- aqueous Sc(OH)F(H2O)-OSc(OH)2(H2O) + F⁻ reaction (Sc–O cleavage, Sc2O3 cluster model), 3 further explicit waters, etchant at 1 mol/L, a path on which the metal first binds the new group: ωB97M-V/C-PCM//B3LYP-D4 (remark: this method missed its lab check; includes the metal's uptake of water; the metal may hold too few waters; forms with a further bridge, which can be much lower, were left out) Gibbs energy of the reactant complex relative to the separated reactants (25 °C) -95.2 kJ/mol, Gibbs energy of the first transition state relative to the separated reactants (Sc-F forms, 25 °C) -59.4 kJ/mol, Gibbs energy of the intermediate relative to the separated reactants (with the bond whole and a new group other than water on the metal, 25 °C) -131.1 kJ/mol, Gibbs energy of the second transition state relative to the separated reactants (Sc-O breaks, 25 °C) -67.0 kJ/mol, Gibbs energy of the product complex relative to the separated reactants (25 °C) -101.7 kJ/mol
- the aqueous cleavage of the Si-H bond of Si(SiH3)3-H (a cluster model of silicon) by H3PO4, 3 further explicit waters, etchant at 1 mol/L, direct path with no adduct: ωB97M-V/C-PCM//B3LYP-D4 (remark: this method missed its lab check) Gibbs energy of the reactant complex relative to the separated reactants (25 °C) 35.3 kJ/mol, Gibbs energy of the transition state relative to the separated reactants (Si-O forms, Si-H breaks and 2 H transfers, 25 °C) 132.9 kJ/mol, Gibbs energy of the product complex relative to the separated reactants (25 °C) -19.9 kJ/mol
- H2SO4-facilitated splitting of the Si–N linkage of Si(NH2)2F-NHSiH3 (a molecular model of silicon nitride) by water in aqueous media, 3 further explicit waters, etchant at 1 mol/L, its parts already together, associative path: LC-ωPBE-D3(BJ)/SMD//B3LYP-D4 (remark: this method missed its lab check) Gibbs energy of the reactant complex relative to the separated reactants (25 °C) -0.6 kJ/mol, Gibbs energy of the first intermediate relative to the separated reactants (adduct, 25 °C) -40.5 kJ/mol, Gibbs energy of the second transition state relative to the separated reactants (2 H transfers, 25 °C) -29.9 kJ/mol, Gibbs energy of the second intermediate relative to the separated reactants (adduct, 25 °C) -67.7 kJ/mol, Gibbs energy of the third transition state relative to the separated reactants (Si-O forms, 25 °C) -59.0 kJ/mol, Gibbs energy of the third intermediate relative to the separated reactants (adduct, 25 °C) -78.4 kJ/mol
- aqueous Si-Ge scission with HF as the etching species (Si(GeH3)F2-GeH3 cluster for SiGe), 3 further explicit waters, etchant at 1 mol/L, associative path: r2SCAN-D4/SMD//B3LYP-D4 (remark: this method missed its lab check) Gibbs energy of the reactant complex relative to the separated reactants (25 °C) 30.1 kJ/mol, Gibbs energy of the first transition state relative to the separated reactants (Si-F forms and H transfer, 25 °C) 27.9 kJ/mol, Gibbs energy of the first intermediate relative to the separated reactants (adduct, 25 °C) 15.8 kJ/mol, Gibbs energy of the second transition state relative to the separated reactants (Si-Ge breaks, 25 °C) 56.3 kJ/mol, Gibbs energy of the second intermediate relative to the separated reactants (with the bond broken and a new group on the center, 25 °C) 51.2 kJ/mol, Gibbs energy of the product complex relative to the separated reactants (25 °C) -76.6 kJ/mol
- aqueous cleavage of the Si-O bond of Si(OH)3-OCH3 (a cluster model of deposited SiO2) by F⁻, 3 further explicit waters, etchant at 1 mol/L, associative path: PBE0-D3(BJ)/SMD//B3LYP-D4 (remark: this method missed its lab check) Gibbs energy of the reactant complex relative to the separated reactants (25 °C) 5.3 kJ/mol, Gibbs energy of the first transition state relative to the separated reactants (Si-F forms, 25 °C) 45.3 kJ/mol, Gibbs energy of the intermediate relative to the separated reactants (adduct, 25 °C) 30.7 kJ/mol, Gibbs energy of the second transition state relative to the separated reactants (Si-O breaks and 2 H transfers, 25 °C) 68.5 kJ/mol, Gibbs energy of the product complex relative to the separated reactants (25 °C) 17.5 kJ/mol
- the aqueous cleavage of the Si-O bond of SiF3-OB(OH)2 (a cluster model of borosilicate glass) by HF, 3 further explicit waters, etchant at 1 mol/L, associative path: PBE0-D3(BJ)/SMD//B3LYP-D4 (remark: this method missed its lab check) Gibbs energy of the reactant complex relative to the separated reactants (25 °C) 26.3 kJ/mol, Gibbs energy of the first transition state relative to the separated reactants (Si-F forms and H transfer, 25 °C) 33.2 kJ/mol, Gibbs energy of the first intermediate relative to the separated reactants (adduct, 25 °C) -4.4 kJ/mol, Gibbs energy of the second transition state relative to the separated reactants (Si-O forms and H transfer, 25 °C) 28.8 kJ/mol, Gibbs energy of the second intermediate relative to the separated reactants (adduct, 25 °C) 9.7 kJ/mol, Gibbs energy of the third intermediate relative to the separated reactants (adduct, 25 °C) 0.0 kJ/mol
- cleavage of the Si–H bond in the Si(GeH3)(SiH3)(OH)–H cluster model of SiGe by HF2⁻ in aqueous solution, 3 further explicit waters, etchant at 1 mol/L, associative path: ωB97M-V/C-PCM//B3LYP-D4 (remark: this method missed its lab check) Gibbs energy of the reactant complex relative to the separated reactants (25 °C) 22.4 kJ/mol, Gibbs energy of the first transition state relative to the separated reactants (Si-F forms, 25 °C) 47.5 kJ/mol, Gibbs energy of the intermediate relative to the separated reactants (adduct, 25 °C) 30.2 kJ/mol, Gibbs energy of the second transition state relative to the separated reactants (Si-H breaks and H transfer, 25 °C) 49.7 kJ/mol, Gibbs energy of the product complex relative to the separated reactants (25 °C) -60.0 kJ/mol
- Si–Si bond rupture in aqueous medium with OH⁻ as the etching species (silicon represented by the cluster Si(OH)3–SiH3), 6 further explicit waters, etchant at 1 mol/L, associative path: PBE0-D3(BJ)/SMD//B3LYP-D4 (remark: this method missed its lab check) Gibbs energy of the reactant complex relative to the separated reactants (25 °C) -24.8 kJ/mol, Gibbs energy of the first transition state relative to the separated reactants (Si-O forms and H transfer, 25 °C) 35.6 kJ/mol, Gibbs energy of the first intermediate relative to the separated reactants (adduct, 25 °C) 16.3 kJ/mol, Gibbs energy of the second transition state relative to the separated reactants (Si-Si breaks, 25 °C) 19.6 kJ/mol, Gibbs energy of the second intermediate relative to the separated reactants (with the bond broken and a new group on the center, 25 °C) -25.3 kJ/mol, Gibbs energy of the third transition state relative to the separated reactants (H transfer, 25 °C) -15.4 kJ/mol
- aqueous-phase water attack that cleaves the Si-O bond of a low-k carbon-doped oxide model (the Si(CH3)3-OSiH3 cluster), 3 further explicit waters, in pure water, direct path with no adduct: ωB97M-V/C-PCM//B3LYP-D4 (remark: this method missed its lab check) Gibbs energy of the reactant complex relative to the separated reactants (25 °C) 26.4 kJ/mol, Gibbs energy of the transition state relative to the separated reactants (Si-O forms, Si-O breaks and 4 H transfers, 25 °C) 162.3 kJ/mol, Gibbs energy of the product complex relative to the separated reactants (25 °C) 33.3 kJ/mol
- aqueous cleavage of the Si-C bond of Si(OH)3-CH2OH (a cluster model of a low-k film, as made or after a plasma) by OH⁻, 3 further explicit waters, etchant at 1 mol/L, associative path: PBE0-D3(BJ)/SMD//B3LYP-D4 (remark: this method missed its lab check) Gibbs energy of the reactant complex relative to the separated reactants (25 °C) -11.3 kJ/mol, Gibbs energy of the first transition state relative to the separated reactants (Si-O forms, 25 °C) 38.5 kJ/mol, Gibbs energy of the intermediate relative to the separated reactants (adduct, 25 °C) 13.5 kJ/mol, Gibbs energy of the second transition state relative to the separated reactants (Si-C breaks and H transfer, 25 °C) 108.8 kJ/mol, Gibbs energy of the product complex relative to the separated reactants (25 °C) -121.4 kJ/mol
- aqueous HF + H3O⁺ etch step on an oxidized Ti nitride surface (cluster TiF3-NH2, Ti-N bond broken), 3 further explicit waters, etchant at 1 mol/L, its parts already together, a path on which the metal first binds the new group: ωB97M-V/C-PCM//B3LYP-D4 (remark: this method missed its lab check; includes the metal's uptake of water; the metal may hold too few waters) Gibbs energy of the reactant complex relative to the separated reactants (25 °C) -104.1 kJ/mol, Gibbs energy of the first transition state relative to the separated reactants (Ti-F forms and H transfer, 25 °C) -56.7 kJ/mol, Gibbs energy of the intermediate relative to the separated reactants (with the bond whole and a new group other than water on the metal, 25 °C) -133.2 kJ/mol, Gibbs energy of the second transition state relative to the separated reactants (Ti-N breaks and H transfer, 25 °C) -60.3 kJ/mol, Gibbs energy of the product complex relative to the separated reactants (25 °C) -194.1 kJ/mol
- aqueous cleavage of the Si-O bond of Si(OH)2-O in the ring Si(OH)2O(Si(OH)2O)3 (a cluster model of SiO2) by F⁻, 3 further explicit waters, etchant at 1 mol/L, associative path: LC-ωPBE-D3(BJ)/SMD//B3LYP-D4 (remark: this method missed its lab check) Gibbs energy of the reactant complex relative to the separated reactants (25 °C) -10.4 kJ/mol, Gibbs energy of the first transition state relative to the separated reactants (Si-F forms, 25 °C) 26.2 kJ/mol, Gibbs energy of the intermediate relative to the separated reactants (adduct, 25 °C) 5.2 kJ/mol, Gibbs energy of the second transition state relative to the separated reactants (Si-O breaks, 25 °C) 45.9 kJ/mol, Gibbs energy of the product complex relative to the separated reactants (25 °C) 11.9 kJ/mol
- the aqueous cleavage of the Ge-H bond of GeH(GeH3)(OH)-H (a cluster model of germanium) by HF2⁻, 3 further explicit waters, etchant at 1 mol/L, direct path with no adduct: LC-ωPBE-D3(BJ)/SMD//B3LYP-D4 (remark: this method missed its lab check) Gibbs energy of the reactant complex relative to the separated reactants (25 °C) 22.2 kJ/mol, Gibbs energy of the transition state relative to the separated reactants (Ge-F forms, Ge-H breaks and H transfer, 25 °C) 126.3 kJ/mol, Gibbs energy of the product complex relative to the separated reactants (25 °C) 2.9 kJ/mol
- the aqueous cleavage of the Si-O bond of Si(OSiH3)2(CH3)-OSiH3 (a cluster model of a low-k organosilicate) by water (helped by H2SO4), 3 further explicit waters, etchant at 1 mol/L, its parts already together, associative path: ωB97M-V/SMD//B3LYP-D4 (remark: this method missed its lab check) Gibbs energy of the reactant complex relative to the separated reactants (25 °C) 27.0 kJ/mol, Gibbs energy of the intermediate relative to the separated reactants (adduct, 25 °C) 83.0 kJ/mol, Gibbs energy of the second transition state relative to the separated reactants (Si-O breaks and H transfer, 25 °C) 83.4 kJ/mol, Gibbs energy of the product complex relative to the separated reactants (25 °C) 40.3 kJ/mol
- aqueous cleavage of the Si-O bond of SiF3-OB(OH)3⁻ (a cluster model of borosilicate glass) by HF with H3O⁺, 3 further explicit waters, etchant at 1 mol/L, its parts already together, associative path: ωB97M-V/C-PCM//B3LYP-D4 (remark: this method missed its lab check) Gibbs energy of the reactant complex relative to the separated reactants (25 °C) -44.0 kJ/mol, Gibbs energy of the first transition state relative to the separated reactants (Si-F forms and H transfer, 25 °C) -15.9 kJ/mol, Gibbs energy of the first intermediate relative to the separated reactants (adduct, 25 °C) -56.7 kJ/mol, Gibbs energy of the second intermediate relative to the separated reactants (adduct, 25 °C) -43.3 kJ/mol, Gibbs energy of the third transition state relative to the separated reactants (Si-O forms, 25 °C) -30.9 kJ/mol, Gibbs energy of the third intermediate relative to the separated reactants (adduct, 25 °C) -60.5 kJ/mol
- aqueous cleavage of the Zn-O bond of Zn(OH)(H2O)2-OSn(OH)3 (a cluster model of an oxide of In, Ga, Zn or Sn, such as IGZO or ITO) by H2O2 (keeping its O-O bond), 3 further explicit waters, etchant at 1 mol/L, a path on which the metal first binds the new group: ωB97M-V/SMD//B3LYP-D4 (remark: this method missed its lab check; includes the metal's uptake of water; the metal may hold too few waters; forms with a further bridge, which can be much lower, were left out) Gibbs energy of the reactant complex relative to the separated reactants (25 °C) -65.8 kJ/mol, Gibbs energy of the first transition state relative to the separated reactants (Zn-O forms, 25 °C) -51.6 kJ/mol, Gibbs energy of the intermediate relative to the separated reactants (with the bond whole and a new group other than water on the metal, 25 °C) -52.6 kJ/mol, Gibbs energy of the second transition state relative to the separated reactants (2 Zn-O bonds break, 25 °C) -43.9 kJ/mol, Gibbs energy of the product complex relative to the separated reactants (25 °C) -46.0 kJ/mol